| formula | system | functional | remark | anharmonic frequency (Morse estimate) [cm⁻¹] |
|---|---|---|---|---|
| hydroxylated (101) face of α-cristobalite SiO<sub>2</sub> with 4.9 OH nm⁻² present as single silanols | band of the O-H stretch of weakly hydrogen-bonded OH bonded to B (one mode per cell) at the reacting site before the step B-O-H* + Hf(NMe2)4 → B-O-Hf(NMe2)3* + HNMe2 (earlier: BCl3 binds at O-H and loses Cl as HCl, then H2O replaces the grafted group's Cl with OH, releasing HCl (twice)), computational cell 1.6 nm² in area | r2SCAN+rVV10 | such values missed their lab check in r2SCAN+rVV10; rough for a hydrogen-bonded group | 3540 |